Compound	Symmetry	System	Functional	Result
Ca₂Rh₃O₈(100) surface	C2/m, No. 12	terminated by Ca over 4 O	r2SCAN meta-GGA	local moment on the rhodium atoms nearest the surface 0.43 Bohr magnetons
Tutton salt Cs₂Cr(SO₄)₂·6H₂O(010) surface	-	terminated by O over H	r2SCAN+U	local moment on the chromium atoms nearest the surface 3.11 Bohr magnetons
Mg3IrO6	R-3	(11-20) surface, ending in half a plane of Mg over O	r2SCAN meta-GGA	local moment on the iridium atoms nearest the surface 1.06 Bohr magnetons
EuAl₂Ge(210) surface	Pnma, No. 62	terminated by Al over Ge	r2SCAN meta-GGA	local moment on the europium atoms nearest the surface 6.82 Bohr magnetons
VO₂(110) surface	Pca2₁, No. 29	terminated by O over V	r2SCAN+U	local moment on the vanadium atoms nearest the surface 0.76 Bohr magnetons
D019 Fe3Ga	P63/mmc	(10-11) surface, ending in 2 Fe over FeGa	r2SCAN meta-GGA	local moment on the iron atoms nearest the surface 2.91 Bohr magnetons
BaMgCoF6	C2/c	(112) surface, ending in 4 F over MgCo	r2SCAN+U	local moment on the cobalt atoms nearest the surface 2.57 Bohr magnetons
CoNb₄S₈(0001) surface	P6₃/mmc, No. 194	terminated by a half-occupied layer of Co over 4 S	r2SCAN meta-GGA	local moment on the cobalt atoms nearest the surface 1.95 Bohr magnetons
Sc₂Co(101) surface	I4/mcm, No. 140	terminated by Sc over Co	r2SCAN meta-GGA	local moment on the cobalt atoms nearest the surface 0.93 Bohr magnetons
Mg₃VO₄(201) surface	Cmmm, No. 65	terminated by Mg₃VO₄ over Mg₃VO₄	r2SCAN+U	local moment on the vanadium atoms nearest the surface 2.22 Bohr magnetons
Mn₅Fe₃(221) surface	Cmmm, No. 65	terminated by Mn₅Fe₃ over Mn₅Fe₃	r2SCAN meta-GGA	local moment on the iron atoms nearest the surface 2.75 Bohr magnetons
Ti₃VC₃(010) surface	Cmcm, No. 63	terminated by Ti over Ti₂C₃	r2SCAN meta-GGA	local moment on the vanadium atoms nearest the surface 0.62 Bohr magnetons